First-principles data

[r2SCAN+rVV10] Hf0.5Zr0.5O2 (tetragonal, P42/nmc, (100) orientation) between the Ta-terminated (111) faces of two TaN electrodes shorted together, 8 cation planes thick, ordered alloy, clamped to the polar phase's lattice, pseudocubic indices, fourfold axis in the plane along the polar phase's long axis, rock-salt TaN strained to fit the film, abrupt single-domain model (remark: not checked against measurements; some inner layers became distorted; an electrode reconstructed; an electrode reconstructed in the reference capacitor): energy relative to the same capacitor with the film in the polar phase = 14 meV per formula unit
[PBEsol with a finer k-mesh on r2SCAN+rVV10 geometries] shorted capacitor of tetragonal (P42/nmc) Hf0.5Zr0.5O2 (100) between RuAl(110) electrodes, 8 cation planes thick, ordered alloy, clamped to the polar phase's lattice, pseudocubic indices, fourfold axis in the plane along the polar phase's long axis, CsCl-type RuAl strained to fit the film, abrupt single-domain model (remark: not checked against measurements): energy relative to the same capacitor with the film in the polar phase = 54 meV per formula unit